| formula | symmetry | case | method | remark | result |
|---|---|---|---|---|---|
| Ni5Ge | C2/m | (100) surface, 7.4 Å film | HISS | doubtful: the run may have ended in a false, metastable or unconverged electronic or spin state | net magnetization 0.65 μ_B/atom |
| rhombohedral Ta4Mo | R-3m | - | PET-MAD-S 1.6 (machine-learned potential) | - | modulus of rigidity (Hill average) 61.40 GPa; Young's modulus (Voigt–Reuss–Hill average) 162.5 GPa; elastic stiffness coefficient c11 237.7 GPa; elastic stiffness coefficient c12 115.9 GPa; elastic stiffness coefficient c13 106.4 GPa; elastic stiffness coefficient c33 248.5 GPa |
| orthorhombic CaVO3(100) slab | Pnma | 8.0 Å slab | r²SCAN+D3(BJ) | - | net magnetization 0.20 μ_B/atom |
| Zn4S2SeTe | Pm | Cl substituting for S (site 1 of 2), under -2.4% of biaxial strain in the (001) plane ({10-10} on the underlying hexagonal axes), 1 in 8 | DFT (r2SCAN) | - | calculated largest gap near EF 0.952 eV; calculated gap between the highest occupied and lowest unoccupied levels 0.000 eV |
| orthorhombic Ba3Dy2O5Cl2 | Fmmm | - | mBEEF | - | mean density of states in a window of roughly ±0.4 eV centred on EF 0.161 states/eV per atom; electron spin polarization in an energy window around EF -100 %; max. atomic spin moment ms 4.635 μB |
| monoclinic Mg2Zn2STe3 | Pm | - | hybrid DFT (HSE06) | - | calculated largest gap near EF 2.328 eV; calculated gap between the highest occupied and lowest unoccupied levels 2.328 eV |
| trigonal ZrPd2O6 | P-31m | Ir_Pd center, 1 out of 6 | hybrid DFT (HSE06) | doubtful | calculated largest gap near EF 1.121 eV |
| rhombohedral In5N3P2(11-20) slab | R3m | 5.6 Å slab | DFT (r2SCAN) | - | calculated Eg (direct) 0.739 eV |
| NbNi4 | Imma | (001) surface, 12.2 Å film | DFT (r2SCAN) | - | surface energy σ 2.46 J/m2 |
| rhombohedral Ba2La2ZnW2O12 | R-3 | V_La^{0} center, calculated in a cell of 38 atoms | DFT (PBEsol) | - | net spin magnetisation per cell 2.998 μB; max. atomic spin moment ms 0.562 μB |
| HfW2O8 | P-3m1 | Ta substituting for W, 1 in 6 | hybrid DFT (HSE06) | - | calculated largest gap near EF 3.708 eV; calculated gap between the highest occupied and lowest unoccupied levels 1.579 eV; net spin magnetisation per cell 1 μB; max. atomic spin moment ms 0.687 μB |
| monoclinic ZnWO4 | - | Au_Zn center, 1 out of 4 | vdW-DF-C09 | doubtful | net spin magnetisation per cell 0.281 μB; max. atomic spin moment ms 0.131 μB |